First-principles data

At the DFT-PBE level, an As-on-S substitution (4-fold site) in PbSbS2Br (space group C2/m, No. 12) (1 in 12) (remark: doubtful) shows a substitution energy E_sub of 1.34 eV.
At the SevenNet-l3i5+D3(BJ) (machine-learned potential) level, a F-on-O substitution in CdO (space group P42/mnm, No. 136) (1 in 16) shows a substitution energy E_sub of -1.28 eV.
At the DFT-PBEsol level, a F-on-O substitution (next to 1 Pd) in Sr2PdO3 (space group Immm, No. 71) (1 in 15) shows a substitution energy E_sub of -1.10 eV.
According to DFT-r2SCAN, Al substituting for Pb (site 1 of 2) in Pb3CdSe4 (space group R-3m) (1 in 12) (remark: doubtful: it includes the strain energy of another functional's geometry) has a substitution energy E_sub of 0.79 eV.
According to PBE+D3(BJ), a Cr-on-W substitution in WMoS2Se2 (space group P3m1, No. 156) (1 in 4) (remark: doubtful) has a substitution energy E_sub of 0.46 eV.
At the DFT-PBEsol level, a P-on-N substitution (next to 3 Hf and 3 Nb) in Hf2Zr2NbN5 (space group R3m, No. 160) (1 in 20) (remark: doubtful: it includes the strain energy of another functional's geometry) shows a substitution energy E_sub of 3.01 eV.
At the SevenNet-l3i5 (machine-learned potential) level, Cl substituting for O (next to 1 Pt and 2 Ru) in RuPtO4 (space group Cmmm) (1 in 16) shows a substitution energy E_sub of 2.50 eV.
At the DFT-PBEsol level, a B-on-C substitution (site 1 of 2) in HfMoC (space group P31m, No. 157) (1 in 9) shows a substitution energy E_sub of 0.74 eV.
At the PET-OMAD-S (machine-learned potential) level, a Sb-on-Sn substitution in SnGe5Si2 (space group P3m1, No. 156) (1 in 4) shows a substitution energy E_sub of 0.30 eV.
At the DFT-PBE level, a Hf-on-Y substitution in YRu2Si2 (space group I4/mmm, No. 139) (1 in 5) (remark: doubtful: it includes the strain energy of another functional's geometry) shows a substitution energy E_sub of 0.93 eV.
At the PET-OMAD-S (machine-learned potential) level, a Bi-on-Te substitution (site 4 of 5) in HfPt2SeTe5 (space group P3m1, No. 156) (1 in 20) (remark: doubtful: it includes the strain energy of another functional's geometry) shows a substitution energy E_sub of 0.09 eV.
At the MACE-MPA-0 (machine-learned potential) level, an O-on-N substitution in wurtzite GaN (space group P63mc, No. 186) (under -0.75% of biaxial strain in the (0001) plane, 1 in 18) shows a substitution energy E_sub of -1.85 eV.
According to DFT-PBE, a Ru-on-Ta substitution in Pb2AlTaO6 (space group P4/mmm, No. 123) (1 in 4) (remark: doubtful) has a substitution energy E_sub of 7.39 eV.
According to PET-OMat-S (machine-learned potential), a Br-on-Te substitution (3-fold site) in PtPdTe2S2 (space group Pm, No. 6) (1 in 8) (remark: doubtful: it includes the strain energy of another functional's geometry) has a substitution energy E_sub of 0.09 eV.
According to DFT-PBEsol, Ti substituting for Ta in TaMoCo3Ni3 (space group Amm2) (1 in 4) has a substitution energy E_sub of -0.36 eV.
According to DFT-r2SCAN, a B-on-Si substitution in Ge3Si (space group R-3m, No. 166) (1 in 8) (remark: doubtful: it includes the strain energy of another functional's geometry) has a substitution energy E_sub of 1.01 eV.